Computed values

Within PBEsol, NaMgAsO₄ (space group #82) (under 5 GPa) is found to have a lowest q = 0 optical phonon frequency ν_opt (minus sign if imaginary) of 145.6 cm^-1, a mean electronic dielectric constant ε∞ of 2.579, a n_avg (long-wavelength limit, mean over directions) of 1.606 and a ne − no of -0.003.
Within PBEsol, Sc₂Ru₂Al (space group #71) ((001) biaxial strain, ε = +1.6%) is found to have a lowest q = 0 optical phonon frequency ν_opt (minus sign if imaginary) of 110.0 cm^-1.
LuScAl₂O₆ (space group #146) was studied in WC (remark: doubtful: it includes the strain energy of another functional's geometry), where its enthalpy of mixing ΔH_mix from the R3 end members LuSc₃O₆ and LuAl₃O₆ equals -19.96 meV atom⁻¹.
Within PET-OMAD-S (machine-learned potential), NiRhSi₄ (space group #123) is found to have a cell volume per atom of 14 Å3/atom.
Within PBEsol, HfZrN₂O (space group #107) (remark: doubtful) is found to have an effective mass of electrons of 0.32 m_e.
Ti₂NbAl₉ (space group #69) was studied in rev-vdW-DF2 (remark: doubtful: it includes the strain energy of another functional's geometry), where its formation energy per atom equals -0.4 eV atom⁻¹.
RbCsZn₂As₂ (space group #164) was studied in HSE06, where its theoretical smallest valence-to-conduction band gap at the same k-point equals 0.976 eV, its harmonic mean of the directional hole effective masses equals 0.145 m_e, its G_Hill equals 22.37 GPa, its Young's modulus (Voigt–Reuss–Hill average) equals 54.39 GPa, its C11 equals 88.56 GPa and its C12 equals 24.58 GPa.
Hg6ZnS2Se5 (space group R3m) (+1.12% shear strain between [0001] and [1-100]) was studied in Stillinger-Weber (force field), where its lowest q = 0 optical phonon frequency ν_opt (minus sign if imaginary) equals 19.69 cm^-1.
KBaHgBi (space group #216) was studied in WC, where its formation energy per atom equals -0.6 eV atom⁻¹.
Ba4Se3Te (space group Pmmm) (on the lattice of Pb4Se3Te) was studied in HSE06, where its theoretical electronic band gap equals 2.0 eV.
KMg₂BO₃Cl₂ (space group #155) was studied in r²SCAN, where its theoretical electronic band gap equals 5.4 eV.
Within GLLB-SC, Cd2GeSiAs4 (space group I-4) is found to have a harmonic mean of the directional hole effective masses of 0.084 m_e.
Within PBEsol, Sr₃InO (space group #221) ((001) biaxial strain, ε = +1%) (remark: without LO-TO splitting) is found to have a highest-frequency Γ mode without LO–TO splitting of 244 cm^-1.
Within HLE17, Ag2Au (space group I4/mmm) (+2% biaxial strain in the (001) plane) is found to have a near-Fermi-level density of states (DOS, window half-width ≈ 0.2 eV) of 0.236 states/eV per atom and a ⟨vF⟩ of 12.73 10⁵ m/s.
Within PET-OMAD-S (machine-learned potential), SnSTe (space group #186) (remark: doubtful: it includes the strain energy of another functional's geometry) is found to have a formation energy per atom of -0.2 eV atom⁻¹.
SrMgGa₄ (space group #187) was studied in PET-OMAD-S (machine-learned potential), where its bulk modulus K equals 48 GPa.
Within PBEsol, Rb₂K₂Au₄SeS₃ (space group #44) is found to have a cell volume per atom of 29 Å3/atom.
Within PBEsol, AlNbO₄ (space group #216) is found to have an effective mass of electrons of 2.30 m_e.
LaZnAl₂Ge (space group #42) was studied in HISS, where its near-Fermi-level density of states (DOS, window half-width ≈ 0.4 eV) equals 0.386 states/eV per atom.
PbGe₃Si (space group #44) (uniaxial [010] strain of +3%, laterally clamped) was studied in r²SCAN, where its theoretical electronic band gap equals 0.0 eV.
Within MS-PBEl, BeCu₂PbSe₄ (space group #121) (remark: doubtful: it includes the strain energy of another functional's geometry) is found to have a formation energy per atom of -0.3 eV atom⁻¹.
Within SevenNet-0 (machine-learned potential), Rb₂K₃NaO₂Te (space group #25) is found to have a bulk modulus K of 18 GPa.
Within HSE06, TaNb₅S₆ (space group #162) is found to have a cell volume per atom of 15 Å3/atom.
Within PBEsol, Ca2V2O7 (space group C2/m) (remark: without LO-TO splitting) is found to have a highest-frequency Γ mode without LO–TO splitting of 921 cm^-1.
Within HSE06, La₃Au₃SbP₂H₃ (space group #146) is found to have a formation energy per atom of -0.9 eV atom⁻¹.
TaMn₄Ru (space group #216) ((111) biaxial strain, ε = +1%) was studied in rVV10, where its theoretical electronic band gap equals 0.0 eV.
Within LDA, NbW₂S₄Te₂ (space group #8) (under 4.5 GPa) is found to have a near-Fermi-level density of states (DOS, window half-width ≈ 0.2 eV) of 0.438 states/eV per atom.
Ge₂N₂O (space group #36) (uniaxial [010] strain of +2%, laterally clamped) was studied in PBEsol, where its lowest q = 0 optical phonon frequency ν_opt (minus sign if imaginary) equals 136.9 cm^-1, its mean electronic dielectric constant ε∞ equals 4.157 and its n_avg (long-wavelength limit, mean over directions) equals 2.039. Experimentally, Ge2N2O (phase not stated) has a refractive index of 1.8 (film, GeO2 layer nitrided by long ammonia anneal).
Within LDA, K₂TeO₄ (space group #139) (remark: doubtful: it includes the strain energy of another functional's geometry) is found to have a formation energy per atom of -1.7 eV atom⁻¹.
HfSn₃S₃Se₅ (space group #156) was studied in r2SCAN+rVV10, where its cell volume per atom equals 25 Å3/atom.
La₆Zn₄AlSi (space group #139) was studied in AM05, where its near-Fermi-level density of states (DOS, window half-width ≈ 0.4 eV) equals 0.832 states/eV per atom.
Within optPBE-vdW, SrLaAg2P2 (space group P-3m1) is found to have a cell volume per atom of 23 Å3/atom.